First-principles data

Formula & Case & Functional & Remark & Result \\
\hline
bromellite (beryllium oxide) & point defect K$_{i}$ & DD-RSH-CAM & the guest may have taken a host atom's site & distance from the K atom to its nearest neighbour, O (charge 0) 2.12 Å \\
normal spinel magnesium aluminate & point defect K$_{Al}$ & r²SCAN & - & distance from the K atom to its nearest neighbour, O (charge -1) 2.25 Å; displacement of the K atom from the lattice site (charge -1) 0.12 Å \\
C-type scandium oxide & point defect K$_{Sc}$, at the 8a Wyckoff position with 6 O nearest neighbours, average distance 2.12 Å & HSE & - & distance from the K atom to its nearest neighbour, O (charge +2) 2.45 Å; displacement of the K atom from the lattice site (charge +2) 0.07 Å; distance from the K atom to its nearest neighbour, O (charge +1) 2.45 Å; displacement of the K atom from the lattice site (charge +1) 0.05 Å; distance from the K atom to its nearest neighbour, O (charge 0) 2.45 Å; displacement of the K atom from the lattice site (charge 0) 0.09 Å \\